DFT results

When the (11-20) surface plane of F6MnNi in R-3 (d_slab = 7.4 Å) is calculated with PBEsol, the E_surf is 0.9 J/m2.
When the (101) surface of Zr4AgZn in P4/mmm (9.4 Å film) is calculated with BEEF-vdW (remark: doubtful: it includes the strain energy of another functional's geometry), the E_surf is 1.7 J/m2.
We ran r2SCAN+rVV10 on Pt_Ni (6-fold site) in La7Ni16 in Fmm2 (1 of 32 replaced) and found that its near-Fermi-level density of states (DOS, window half-width ≈ 0.4 eV) is 0.611 states/eV per atom.
We ran MACE-MPA-0 (machine-learned potential) on a neutral Se vacancy (site 2 of 2) in Cd6SSe2Te3 in Cm (36-atom cell, from the pure elements) and found that its formation energy E_f is 2.5 eV.